Simulation summary

Si_Ge (site 2 of 5) in tin germanide (Sn2Ge5) (space group #2) (1 in 20) was studied in r2SCAN meta-GGA, where its substitution energy equals 0.1 eV.
The (100) surface of SrMoO4 (space group Cmcm) (7.6 Å film) was studied in DFT (PBEsol), where its surface energy equals 0.2 J/m².
vanadium iron molybdenum boride (VFeMo6B8) (space group #8) was studied in DFT (PBEsol), where its density of states within about 0.4 eV of the Fermi level equals 0.552 states/eV per atom, its spin polarisation near the Fermi level equals -8.32 %, its largest spin moment on one atom equals 1.545 μB and its energy of mixing from VMo3B4 and FeMo3B4 in the Pm structure equals 3.666 meV/atom.
Within DFT (PBEsol), a (001) slab of Ba-Au-In compound Ba8AuIn2 (space group #12) (22.7 Å film) is found to have a surface energy of 0.5 J/m².